Simulation summary

According to r2SCAN meta-GGA, Ce incorporated on the Ta sublattice (Ce_Ta) in B-tantalum pentoxide (space group No. 15) (1 in 12) (remark: doubtful) has a total magnetic moment per cell of 1 Bohr magnetons.
At the DFT (PBEsol) level, the (010) facet of dimanganese boride (Mn2B) (space group No. 70) (7.1 Å film) shows an electronic density of states near the Fermi level (within about 0.2 eV) of 1.010 states/eV per atom.
At the N12 level, a neutral Co-on-Ti antisite in Ti6Co7Al16 (space group Fm-3m) (29-atom cell, from the pure elements) shows an E_f of 0.44 eV.
At the optPBE-vdW level, Mn4Ni6PdPt (space group No. 12) shows an electronic density of states near the Fermi level (within about 0.4 eV) of 0.998 states/eV per atom, a spin polarization near the Fermi level of 24.64 % and a largest single-site spin moment (m_max) of 3.423 Bohr magnetons.